Simulation summary

compound, space group, system, method, remark, result
a-InGaZnO (In:Ga:Zn = 1:3:6), -, "O atom (bonded to 1 Ga and 3 Zn; 2.76 Å from the defect) at interstitial H (charge -1; as H on metal; nearest metals Zn at 1.7 Å, Ga at 1.7 Å, Zn at 2.5 Å, Zn at 2.9 Å and Zn at 3.1 Å)", DFT-r2SCAN, such values missed their lab check; a learned potential made the glass; usually not the lowest form at this charge, quadrupole coupling C_Q of ¹⁷O -2.10 MHz; field-gradient asymmetry η 0.60
zinc-blende gallium phosphide, -, "Ir_Ga center, μ_tot(q = 0) = 0 μB, μ_tot(q = -1) = 1 μB, q = -1 in a metastable atomic configuration", HISS, the spin is unsure, mass-weighted displacement ΔQ between the charge states (0/-1) 1.83 amu^½ Å; largest displacement of an atom between the charge states (0/-1) 0.09 Å
a-SiO2 on a-InGaZnO4 (model 2), -, "O atom (bonded to 1 H at 0.97 Å, 1 Si at 1.70 Å and 1 In at 2.23 Å; bonded to the added H; 0.6 Å into the amorphous SiO2 from the interface) at N on O's site with added H (charge +6; 0.2 Å into the amorphous InGaZnO4 from the interface) in a stack", DFT-HSE06, one small model of the interface; includes a wider rearrangement of the stack; an unsure alignment, intrinsic-atomic-orbital (IAO) charge of O (ground state) -0.77 e
"free-standing ZrO2 slab (parent phase: polar orthorhombic Pca21, orientation: (001), cation layers: 6)", -, "polar axis along c, 1×2 supercell (53 Å²) with 2 OH⁻ adsorbed on the positive surface and 2 H⁺ on the negative, 1 Hf substituting for Zr in the positive surface's outermost cation layer", PBEsol on r2SCAN+rVV10 geometries, not checked against measurements; sensitive to the arrangement of H, change on doping in the vacuum-level step (polarization's positive face minus polarization's negative face) 0.05 eV
"free-standing HfO2 slab (parent phase: polar orthorhombic Pca21, orientation: (100), cation layers: 6)", -, "polar axis along c, 1×2 supercell, clean surfaces, 2 Sm substituting for Hf in the second cation layer, 1 O vacancy, both per 51 Å² supercell", one-shot HSE06 on r2SCAN+rVV10 orbitals and geometries, not checked against measurements; the k-mesh can miss a band edge; 4f levels left out, ionisation energy (face near the dopants) 7.78 eV; ionisation energy (far face) 8.45 eV; electron affinity (face near the dopants) 3.03 eV; electron affinity (far face) 3.69 eV; calculated band gap (counting any surface states) 4.76 eV
one Br atom on free-standing monolayer H-phase MoS2 with a single S → O substitution in the upper S layer, -, from-above landing site, r2SCAN+rVV10, -, height above the sheet's mid-plane 3.63 Å; Bader charge of Br -0.16 e; magnetic moment in the PAW sphere of Br 0.50 μB; shortest distance from the guest Br to the sheet's O 2.57 Å; largest displacement of an atom of the sheet 0.01 Å; net spin moment 1 μB
IrO2 (iridium oxide), "P4_2/mnm, No. 136", Ge_O center, DFT-r2SCAN, not checked against measurements, solution energy (against bulk Ge and O2) 5.39 eV
the gas-phase dissociative electron attachment e⁻ + Fe(CO)3(py) → Fe(CO)2(py)⁻ + CO, -, py: pyridine, r2SCAN-D4//ωB97X-D3(BJ), not checked against measurements; a ground state's spin is unsure, thermochemical threshold energy at 0 K 0.63 eV
Zr(C2H4)I3* → ZrI3* + C2H4* step on Al-terminated D0₂₃ ZrAl3(110), -, -, RPBE//rev-vdW-DF2, this method puts whole depositions too far uphill, reaction energy (each species adsorbed separately) 0.08 eV
a-In-Ga-O (cation ratio In:Ga = 3:1), -, "In atom (bonded to 5 O and 1 H; to 6 O without the defect; 1.93 Å from the defect) at an O vacancy holding two H (charge 0; as two H on metals; the missing O was bonded to 4 In; nearest metals In at 2.2 Å, In at 2.2 Å, In at 2.2 Å, In at 2.4 Å and In at 3.7 Å)", LAK on r2SCAN geometries, "such values missed their lab check, which had only other elements; a learned potential made the glass", quadrupole coupling C_Q of ¹¹⁵In 126 MHz
SiH2CH3 adsorbed on Si-terminated TaSi2(10-12) precovered with 17.7 Ta per nm², -, 1.53 nm² cell, rev-vdW-DF2, an adsorbed state may be short-lived; the layer has a lower arrangement that the search missed, net Bader charge on the adsorbate -0.99 e; work function change on adsorption -0.15 eV; highest harmonic wavenumber of the adsorbate 3026 cm-1
aqueous [Cr(C2H8N2)(OH)(H2O)3]²⁺, -, "octahedral, quartet, ligand bound by 2 amine N; ligand, in any protonation state: ethylenediamine", ωB97M-V/SMD//B3LYP-D4 with no outer waters, -, Wiberg bond order from Cr to the ligand's amine N 0.41; Wiberg bond order from Cr to hydroxide 0.67; lowest Wiberg bond order from Cr to water 0.25; highest Wiberg bond order from Cr to water 0.29